Computed values

| compound | space group | method | result |
|---|---|---|---|
| Sr12MgAg6 | Im-3 | r2SCAN meta-GGA | site moments (Mg) -0.14 μB |
| Pu2MnSi2 | C2/m | r2SCAN meta-GGA | site moments (Mn) -3.62 μB |